1. H–Te pair (neutral atoms, isolated), head-on approach along the lowest potential curve found, at the stated c.m. energy: scalar-relativistic r2SCAN (remark: not checked against measurements) distance of closest approach at 1 eV 1.193 angstrom, distance of closest approach at 3 eV 1.123 angstrom, distance of closest approach at 10 eV 0.977 angstrom, distance of closest approach at 30 eV 0.781 angstrom, distance of closest approach at 100 eV 0.540 angstrom, distance of closest approach at 300 eV 0.3594 angstrom
2. Hf–Re pair (neutral atoms, isolated), head-on approach along the lowest potential curve found, at the stated c.m. energy: scalar-relativistic Hartree-Fock (remark: not checked against measurements) distance of closest approach at 300 eV 0.976 angstrom, distance of closest approach at 1000 eV 0.753 angstrom, distance of closest approach at 3000 eV 0.575 angstrom